formula & case & functional & remark & result \\
\hline
α-cristobalite SiO2(101) with 4.9 single silanols per nm² & reaction O-Ge(OMe)3* + H2O → O-Ge(OH)(OMe)2* + MeOH (co-reactant's ligand exchange; following O-H* + Ge(OMe)4 → O-Ge(OMe)3* + MeOH; the grafted Ge is bonded to one O of the surface), 1.63 nm² cell & r2SCAN+rVV10 & - & calculated gap of the thin slab with its surface states (before the step) 5.94 eV; calculated gap of the thin slab with its surface states (after the step, with any gaseous product gone) 5.73 eV \\
a free-standing (111) film of 5 cation layers cut from non-polar orthorhombic (Pbcn) HfO2 & indexed on a 4.9 × 5.7 × 5.2 Å cell, with 2 × (O replaced by NH) on each face per 48 Å² cell & LDA on r2SCAN+rVV10 geometries & not checked against measurements; the bare film is only metastable; it may have no barrier to the lower form; only metastable & energy change from the bare film (per O replaced by NH, taking up NH3 and giving off H2O, negative if favorable) 0.932 eV \\